Computed values

HSE gives Cd2PtAg (P4/mmm, no. 123) (remark: doubtful) a Fermi-surface average of vF of 11.93 10⁵ m/s.
r²SCAN predicts that Pd (R-3m) (remark: doubtful) has a Fermi-surface average of vF of 2.344 10⁵ m/s.
LDA predicts that AgCu2Pt (I-4m2, no. 119) (remark: doubtful) has a Fermi-surface average of vF of 7.911 10⁵ m/s.
GGA-PBEsol predicts that HfNbC2 (R-3m, no. 166) (+3% (11-20) biaxial strain) has a Fermi-surface average of vF of 6.105 10⁵ m/s, a polarization-averaged intraband plasma energy of 5.632 eV, a direction-averaged resistivity scaling figure of merit (ρ0λ) of 10.42 10⁻¹⁶ Ω m², a strain-induced change in total energy of 37.68 meV per atom and an average in-plane stress (σxx + σyy)/2 (tensile > 0) of 16.68 GPa.
r²SCAN predicts that WTa (Fd-3m) (on the lattice of WMo) (remark: doubtful) has a Fermi-surface average of vF of 7.374 10⁵ m/s.
rev-vdW-DF2 predicts that Ba2SrNa (F-43m, no. 216) (remark: doubtful) has a Fermi-surface average of vF of 2.459 10⁵ m/s.
HSE predicts that BaGeSb (P-6m2) (on the lattice of BaGeAs) (remark: doubtful) has a Fermi-surface average of vF of 7.229 10⁵ m/s.
LDA predicts that CaTiIr2 (P4/mmm, no. 123) (remark: doubtful) has a Fermi-surface average of vF of 6.092 10⁵ m/s.
HSE predicts that Mo2RhIr (Pmmm, no. 47) has a Fermi-surface average of vF of 7.729 10⁵ m/s.
HSE gives Au2SbTe (P-6m2, no. 187) (remark: doubtful) a Fermi-surface average of vF of 10.09 10⁵ m/s.
r2SCAN+D3(BJ)-ATM gives Pd3Ag (Pm-3m) (remark: doubtful) a Fermi-surface average of vF of 3.132 10⁵ m/s.
MS-PBEl predicts that ZrZnAl2 (P4/mmm, no. 123) (lattice fixed to that of ZrAuAl2) (remark: doubtful) has a Fermi-surface average of vF of 8.018 10⁵ m/s.
r²SCAN gives Ba3Ca (Fm-3m) (on the lattice of Ba3Sr) (remark: doubtful) a Fermi-surface average of vF of 1.950 10⁵ m/s.
WC gives Ca2NiPd (Fm-3m, no. 225) (lattice fixed to that of Ca2PtPd) (remark: doubtful) a Fermi-surface average of vF of 4.164 10⁵ m/s and a max. atomic spin moment ms of 0.000 μ_B.
HSE predicts that CoTe2 (P-3m1) (remark: doubtful) has a Fermi-surface average of vF of 8.168 10⁵ m/s.
rSCAN predicts that CaYPt2 (P4/mmm) (+1.5% uniaxial strain along [001], other dimensions held) (remark: doubtful) has a Fermi-surface average of vF of 6.888 10⁵ m/s.
r2SCAN+rVV10 gives LuLaC2 (R-3m) (on the lattice of LuLaO2) (remark: doubtful) a Fermi-surface average of vF of 2.623 10⁵ m/s.
WC gives Mg2ZnIn (Cmmm, no. 65) a Fermi-surface average of vF of 10.84 10⁵ m/s.
r2SCAN+SOC gives ZrVAl2 (P4/mmm, no. 123) (remark: doubtful) a Fermi-surface average of vF of 3.901 10⁵ m/s.
r2SCAN+rVV10 gives Pd3Cu (I4/mmm, no. 139) a Fermi-surface average of vF of 2.477 10⁵ m/s.
sX-LDA gives SrPb2Bi (P4/mmm) (+0.8% biaxial strain in the (110) plane) a Fermi-surface average of vF of 6.494 10⁵ m/s.
LDA gives TlAs (P4/nmm, no. 129) a Fermi-surface average of vF of 5.695 10⁵ m/s.
MS1 predicts that Ba2ZnCu (P4/mmm) (remark: doubtful) has a Fermi-surface average of vF of 3.663 10⁵ m/s.
LDA gives Cu2PtNi (Pmmm) a Fermi-surface average of vF of 2.582 10⁵ m/s.